First-principles data

r2SCAN+rVV10 run on Ca-doped wurtzite ZnO with Ca on 50% of cation sites, zero external stress, random alloy modelled by one Zn24Ca24O48 SQS, no domain walls (remark: not checked against measurements) finished: stiffness matrix element C11 = 143 GPa, stiffness matrix element C12 = 111 GPa, stiffness matrix element C13 = 79 GPa, stiffness matrix element C33 = 97 GPa, stiffness matrix element C44 = 46 GPa
HSE06 run on wurtzite GaN co-doped with Be (25% of cation sites) and Ge (25% of cation sites), zero external stress, random alloy modelled by one Ga24Be12Ge12N48 SQS, no domain walls (remark: not checked against measurements) finished: stiffness matrix element C11 = 372 GPa, stiffness matrix element C12 = 119 GPa, stiffness matrix element C13 = 91 GPa, stiffness matrix element C33 = 409 GPa, stiffness matrix element C44 = 109 GPa
GGA-PBEsol run on Ga,P-codoped polar orthorhombic Hf0.5Zr0.5O2 (Pca2₁) with 6.25% Ga and 6.25% P on the cation sites, zero stress, single Hf14Zr14Ga2P2O64 SQS, single domain, axis 1 ∥ long axis, axis 3 ∥ P (fluorite reference) (remark: not checked against measurements) finished: stiffness matrix element C11 = 293 GPa, stiffness matrix element C22 = 313 GPa, stiffness matrix element C33 = 321 GPa, stiffness matrix element C23 = 128 GPa, stiffness matrix element C13 = 109 GPa, stiffness matrix element C12 = 114 GPa
HSE06 run on Gd,Ge-codoped polar orthorhombic (Pca2_1) Hf0.5Zr0.5O2 with Gd on 6.25% and Ge on 3.12% of the cation sites and compensating vacancies on 1.56% of the O sites, zero stress, single Zr15Hf14Gd2GeO63 SQS, single domain, axis 1 ∥ long axis, axis 3 ∥ P (fluorite reference) (remark: not checked against measurements) finished: stiffness matrix element C11 = 312 GPa, stiffness matrix element C22 = 388 GPa, stiffness matrix element C33 = 391 GPa, stiffness matrix element C23 = 128 GPa, stiffness matrix element C13 = 101 GPa, stiffness matrix element C12 = 124 GPa
HSE06 run on wurtzite GaN with Ca on 4.17% of the cation sites and Ge on 4.17% of the cation sites, stress-free, one quasi-random Ga44Ca2Ge2N48 cell, single domain (remark: not checked against measurements) finished: stiffness matrix element C11 = 345 GPa, stiffness matrix element C12 = 129 GPa, stiffness matrix element C13 = 100 GPa, stiffness matrix element C33 = 370 GPa, stiffness matrix element C44 = 94 GPa